{"formula": "magnesium zinc selenide (MgZnSe₂)", "sg": "P4̄m2, No. 115", "case": "phosphorus substituting for zinc, ordered alloy", "xc": "r2SCAN+rVV10", "local magnetic moment on the P atom in charge state +2, within its PAW sphere [μB]": 0.13, "local magnetic moment on the P atom in charge state 0, within its PAW sphere [μB]": 0.29, "local magnetic moment on the P atom in charge state -2, within its PAW sphere [μB]": 0.32}